Simulation summary

r²SCAN run on α-MnSe finished: pressure derivative of the band gap = -44.3 meV/GPa, computed band-gap deformation potential dE_g/d ln V = 3.20 eV, computed hydrostatic deformation potential of the lowest direct gap (dE/d ln V) = 2.51 eV, fractional change in magnetic moment per fractional change in volume = 0.21, modulus of hydrostatic compression = 72.4 GPa
r²SCAN run on MoYN3 (space group P21/m, no. 11) finished: pressure derivative of the band gap = 11.1 meV/GPa, computed band-gap deformation potential dE_g/d ln V = -1.45 eV, computed hydrostatic deformation potential of the lowest direct gap (dE/d ln V) = -2.25 eV, modulus of hydrostatic compression = 131 GPa
r²SCAN+rVV10 run on C6H4N6O8Pb3 (space group C2/c, no. 15) finished: pressure derivative of the band gap = -96.1 meV/GPa, computed band-gap deformation potential dE_g/d ln V = 3.08 eV, computed hydrostatic deformation potential of the lowest direct gap (dE/d ln V) = 3.08 eV, modulus of hydrostatic compression = 32.1 GPa
r²SCAN run on Ag2CaS2 (space group P-3m1, no. 164) finished: pressure derivative of the band gap = 25.1 meV/GPa, computed band-gap deformation potential dE_g/d ln V = -1.65 eV, computed hydrostatic deformation potential of the lowest direct gap (dE/d ln V) = -1.40 eV, modulus of hydrostatic compression = 66.0 GPa
r²SCAN+rVV10 run on Ba2BeP2 (space group Ibam) finished: pressure derivative of the band gap = -75.3 meV/GPa, computed band-gap deformation potential dE_g/d ln V = 3.35 eV, computed hydrostatic deformation potential of the lowest direct gap (dE/d ln V) = 3.10 eV, modulus of hydrostatic compression = 44.5 GPa
r²SCAN run on LiTaF6 (space group R-3) finished: pressure derivative of the band gap = 60.2 meV/GPa, computed band-gap deformation potential dE_g/d ln V = -0.57 eV, computed hydrostatic deformation potential of the lowest direct gap (dE/d ln V) = -0.57 eV, modulus of hydrostatic compression = 9.5 GPa
r²SCAN run on HoBi2O4I (space group P4/mmm) (remark: 4f levels left out) finished: pressure derivative of the band gap = 105 meV/GPa, computed band-gap deformation potential dE_g/d ln V = -7.08 eV, computed hydrostatic deformation potential of the lowest direct gap (dE/d ln V) = -7.84 eV, modulus of hydrostatic compression = 67.2 GPa
r²SCAN+U run on double perovskite MoCoBa2O6 finished: pressure derivative of the band gap = -25.6 meV/GPa, computed band-gap deformation potential dE_g/d ln V = 3.58 eV, computed hydrostatic deformation potential of the lowest direct gap (dE/d ln V) = 3.09 eV, fractional change in magnetic moment per fractional change in volume = -0.03, modulus of hydrostatic compression = 140 GPa
r²SCAN run on MnCaSe2 (space group R-3m, no. 166) finished: pressure derivative of the band gap = -56.2 meV/GPa, computed band-gap deformation potential dE_g/d ln V = 3.41 eV, computed hydrostatic deformation potential of the lowest direct gap (dE/d ln V) = 3.23 eV, fractional change in magnetic moment per fractional change in volume = 0.12, modulus of hydrostatic compression = 60.6 GPa
r²SCAN+rVV10 run on AlBaSbSe4 (space group P21/m, no. 11) finished: pressure derivative of the band gap = -40.8 meV/GPa, computed band-gap deformation potential dE_g/d ln V = 0.81 eV, computed hydrostatic deformation potential of the lowest direct gap (dE/d ln V) = -0.48 eV, modulus of hydrostatic compression = 19.8 GPa
r²SCAN run on CuSrSi4O10 (space group P4/ncc, no. 130) finished: pressure derivative of the band gap = 9.8 meV/GPa, computed band-gap deformation potential dE_g/d ln V = -0.94 eV, computed hydrostatic deformation potential of the lowest direct gap (dE/d ln V) = -2.61 eV, fractional change in magnetic moment per fractional change in volume = 0.03, modulus of hydrostatic compression = 95.6 GPa
r²SCAN+rVV10 run on Sn2MgK2S6 (space group C2/m, no. 12) finished: pressure derivative of the band gap = 9.8 meV/GPa, computed band-gap deformation potential dE_g/d ln V = -0.39 eV, computed hydrostatic deformation potential of the lowest direct gap (dE/d ln V) = -1.21 eV, modulus of hydrostatic compression = 40.1 GPa
r²SCAN run on NbLiO3 (space group P4mm, no. 99) finished: pressure derivative of the band gap = -18.4 meV/GPa, computed band-gap deformation potential dE_g/d ln V = 1.93 eV, computed hydrostatic deformation potential of the lowest direct gap (dE/d ln V) = 0.18 eV, modulus of hydrostatic compression = 104 GPa [expt.: NbLiO3 (R3c): bulk modulus = 112 GPa]
r²SCAN run on Ta2Ca4O9 (space group P-3c1, no. 165) finished: pressure derivative of the band gap = 12.9 meV/GPa, computed band-gap deformation potential dE_g/d ln V = -1.63 eV, computed hydrostatic deformation potential of the lowest direct gap (dE/d ln V) = -1.63 eV, modulus of hydrostatic compression = 127 GPa
r²SCAN+rVV10 run on FeH6P3O6 (space group R-3, no. 148) finished: pressure derivative of the band gap = -52.1 meV/GPa, computed band-gap deformation potential dE_g/d ln V = 1.00 eV, computed hydrostatic deformation potential of the lowest direct gap (dE/d ln V) = 0.95 eV, fractional change in magnetic moment per fractional change in volume = 0.00, modulus of hydrostatic compression = 19.2 GPa
r²SCAN+U run on Cr2Ca2O7 (space group P-1, no. 2) finished: pressure derivative of the band gap = 9.7 meV/GPa, computed band-gap deformation potential dE_g/d ln V = -0.74 eV, computed hydrostatic deformation potential of the lowest direct gap (dE/d ln V) = 0.16 eV, fractional change in magnetic moment per fractional change in volume = 0.12, modulus of hydrostatic compression = 75.6 GPa
r²SCAN run on Zn2CdS3 (space group Cc, no. 9) finished: pressure derivative of the band gap = 49.2 meV/GPa, computed band-gap deformation potential dE_g/d ln V = -3.53 eV, computed hydrostatic deformation potential of the lowest direct gap (dE/d ln V) = -3.53 eV, modulus of hydrostatic compression = 71.7 GPa
r²SCAN+rVV10 run on CeLiCsS3 (space group P21/m, no. 11) finished: pressure derivative of the band gap = 24.7 meV/GPa, computed band-gap deformation potential dE_g/d ln V = -0.67 eV, computed hydrostatic deformation potential of the lowest direct gap (dE/d ln V) = -0.67 eV, modulus of hydrostatic compression = 27.0 GPa
r²SCAN+U run on VTiCa2O6 (space group C2/m, no. 12) finished: pressure derivative of the band gap = -8.7 meV/GPa, computed band-gap deformation potential dE_g/d ln V = 1.66 eV, computed hydrostatic deformation potential of the lowest direct gap (dE/d ln V) = 1.23 eV, fractional change in magnetic moment per fractional change in volume = 0.51, modulus of hydrostatic compression = 190 GPa
r²SCAN+rVV10 run on C15H13NO (space group Cc, no. 9) finished: pressure derivative of the band gap = -106 meV/GPa, computed band-gap deformation potential dE_g/d ln V = 1.26 eV, computed hydrostatic deformation potential of the lowest direct gap (dE/d ln V) = 0.64 eV, modulus of hydrostatic compression = 11.9 GPa
r²SCAN run on BaBOF3 (space group P21/c, no. 14) finished: pressure derivative of the band gap = 226 meV/GPa, computed band-gap deformation potential dE_g/d ln V = -10.5 eV, computed hydrostatic deformation potential of the lowest direct gap (dE/d ln V) = -11.7 eV, modulus of hydrostatic compression = 46.3 GPa
r²SCAN+rVV10 run on Sm(IO3)3·2H2O (space group P-1, no. 2) (remark: 4f levels left out) finished: pressure derivative of the band gap = -86.4 meV/GPa, computed band-gap deformation potential dE_g/d ln V = 2.60 eV, computed hydrostatic deformation potential of the lowest direct gap (dE/d ln V) = 2.30 eV, modulus of hydrostatic compression = 30.1 GPa
r²SCAN+rVV10 run on C10H10O2 (space group P-1, no. 2) finished: pressure derivative of the band gap = -63.2 meV/GPa, computed band-gap deformation potential dE_g/d ln V = 0.84 eV, computed hydrostatic deformation potential of the lowest direct gap (dE/d ln V) = 0.86 eV, modulus of hydrostatic compression = 13.2 GPa
r²SCAN run on WO3 (space group P63cm) finished: pressure derivative of the band gap = -53.1 meV/GPa, computed band-gap deformation potential dE_g/d ln V = 7.02 eV, modulus of hydrostatic compression = 132 GPa [expt.: WO3 (P21/c): bulk modulus = 27 GPa]